Calculated properties

According to DFT-PBEsol, an aluminum atom occupying a tin lattice site (Al_{Sn}) (next to 11 Ag and 1 Sn) in monoclinic Ag8Sn3 in No. 12 (1 out of 9) has a density of states within about 0.4 eV of the Fermi energy of 0.296 states/eV per atom. At the AM05 level, YCuIn in P-62m shows a density of states within about 0.4 eV of the Fermi energy of 0.537 states/eV per atom. At the r²SCAN+SOC level, a neutral Al vacancy (site 5 of 5) in Ti3TaCoAl5 in P4mm (40-atom cell) shows a density of states within about 0.4 eV of the Fermi energy of 0.707 states/eV per atom. At the DFT-PBEsol level, tetragonal W2Cu5Pt7Ni2 in No. 121 shows a density of states within about 0.4 eV of the Fermi energy of 0.719 states/eV per atom and a WPt6Ni–WCu6Ni mixing energy (P4/mmm endmembers as reference) of -78.06 meV per atom. According to AM05, r-TiAl2 has a density of states within about 0.4 eV of the Fermi energy of 0.463 states/eV per atom. According to DFT (LDA), Co substituting for Fe (site 3 of 5) in Fe10O11 in P-1 (1 in 20) (remark: not the ground state) has a density of states within about 0.4 eV of the Fermi energy of 0.769 states/eV per atom, a spin polarization around the Fermi energy of -51.07 %, a total spin magnetic moment of the cell of 82.31 Bohr magnetons and a largest on-site spin moment of 3.765 Bohr magnetons. At the optPBE-vdW level, neutral antisite palladium on the tellurium sublattice (Pd_{Te}) (4-fold site) in rhombohedral Pd3Te8 in No. 148 (cell size N_atoms = 33) shows a density of states within about 0.4 eV of the Fermi energy of 0.556 states/eV per atom. According to AM05, monoclinic LaZnAl in No. 12 has a density of states within about 0.4 eV of the Fermi energy of 0.609 states/eV per atom. According to r²SCAN+SOC, MgYGe in I4/mmm has a density of states within about 0.4 eV of the Fermi energy of 0.312 states/eV per atom. According to DFT-HSE06, a silver atom occupying an indium lattice site (Ag_{In}) in cubic Pd7In in No. 225 (1 out of 4) has a density of states within about 0.4 eV of the Fermi energy of 0.943 states/eV per atom. At the EV93 level, trigonal Sc3ZnAl3Ge2 in No. 157 shows a density of states within about 0.4 eV of the Fermi energy of 0.451 states/eV per atom. According to HSEsol, tetragonal La2Ni4AgP3 in No. 115 has a density of states within about 0.4 eV of the Fermi energy of 0.346 states/eV per atom. At the DFT-PBEsol level, an yttrium atom occupying an indium lattice site (Y_{In}) in NaCl-type InP (1 out of 16) shows a density of states within about 0.4 eV of the Fermi energy of 0.480 states/eV per atom. According to DFT-HSE06, neutral antisite tungsten on the cobalt sublattice (W_{Co}) (next to 4 Al, 4 Co and 4 W) in tetragonal TiWCo3Al3 in No. 115 (cell size N_atoms = 32) has a density of states within about 0.4 eV of the Fermi energy of 0.262 states/eV per atom, a spin polarization around the Fermi energy of -9.53 %, a total spin magnetic moment of the cell of 24.73 Bohr magnetons and a largest on-site spin moment of 2.097 Bohr magnetons. According to DFT-r2SCAN, TiMoGe4 in Pmn21 has a density of states within about 0.4 eV of the Fermi energy of 0.524 states/eV per atom and a TiGe2–MoGe2 mixing energy (Pnma endmembers as reference) of 58.20 meV per atom. At the r²SCAN+rVV10 level, a neutral iron vacancy (V_{Fe}) (site 1 of 3) in tetragonal Fe3Co in No. 129 (cell size N_atoms = 32) shows a density of states within about 0.4 eV of the Fermi energy of 0.426 states/eV per atom, a spin polarization around the Fermi energy of -39.56 %, a total spin magnetic moment of the cell of 77.41 Bohr magnetons and a largest on-site spin moment of 3.006 Bohr magnetons. According to DFT-r2SCAN, a neutral Sn vacancy (next to 2 Ge and 2 Si) in SnGe6Si in Cm (32-atom cell) has a density of states within about 0.4 eV of the Fermi energy of 0.145 states/eV per atom. At the HSEsol level, TiNb5Mo6 in Immm shows a density of states within about 0.4 eV of the Fermi energy of 0.755 states/eV per atom. At the DFT-PBEsol level, a titanium atom occupying a niobium lattice site (Ti_{Nb}) (next to 2 Nb, 4 Ni and 6 Rh) in orthorhombic NbRhNi in No. 38 (12.5% Ti substitution) shows a density of states within about 0.4 eV of the Fermi energy of 0.709 states/eV per atom. According to vdW-DF2, tetragonal Zr5Cu2In in No. 139 has a density of states within about 0.4 eV of the Fermi energy of 0.935 states/eV per atom. According to DFT (LDA), an yttrium atom occupying a calcium lattice site (Y_{Ca}) in tetragonal CaCo4P2 in No. 136 (1 out of 4) has a density of states within about 0.4 eV of the Fermi energy of 1.012 states/eV per atom. At the DFT (LDA) level, neutral antisite scandium on the cobalt sublattice (Sc_{Co}) in tetragonal ScCoIn5 in No. 123 (cell size N_atoms = 28) shows a density of states within about 0.4 eV of the Fermi energy of 0.547 states/eV per atom. According to rVV10, a chlorine atom occupying a sulfur lattice site (Cl_{S}) (site 3 of 7) in triclinic TaW3S7Te in No. 1 (1 out of 14) has a density of states within about 0.4 eV of the Fermi energy of 0.238 states/eV per atom. According to DFT (LDA), hexagonal Ti6FeIn2 in No. 189 has a density of states within about 0.4 eV of the Fermi energy of 1.281 states/eV per atom. According to DFT-r2SCAN, a neutral Mg vacancy in SrMg4Pd2 in P42/mnm (28-atom cell) has a density of states within about 0.4 eV of the Fermi energy of 0.417 states/eV per atom. At the DFT (LDA) level, Nb substituting for Ta in MgTaNi2 in P4/mmm (1 in 8) shows a density of states within about 0.4 eV of the Fermi energy of 0.730 states/eV per atom. At the MS0 level, hexagonal CaZnSi in No. 194 shows a density of states within about 0.4 eV of the Fermi energy of 0.232 states/eV per atom. At the DFT-r2SCAN level, neutral antisite germanium on the aluminum sublattice (Ge_{Al}) in trigonal Y3IrAl3SnGe in No. 143 (cell size N_atoms = 27) shows a density of states within about 0.4 eV of the Fermi energy of 0.318 states/eV per atom. According to DFT-PBEsol, Ru4FeAl3 in P4/mmm has a density of states within about 0.4 eV of the Fermi energy of 0.630 states/eV per atom and a largest on-site spin moment of 2.362 Bohr magnetons. At the DFT-HSE06 level, Ti4Pt3 in R-3 shows a density of states within about 0.4 eV of the Fermi energy of 0.666 states/eV per atom. At the r²SCAN+SOC level, a neutral hafnium vacancy (V_{Hf}) in hexagonal ScHfPt4In2 in No. 187 (cell size N_atoms = 32) shows a density of states within about 0.4 eV of the Fermi energy of 0.486 states/eV per atom. At the DFT-PBEsol level, orthorhombic Sc5Rh6Ga in No. 71 shows a density of states within about 0.4 eV of the Fermi energy of 0.336 states/eV per atom.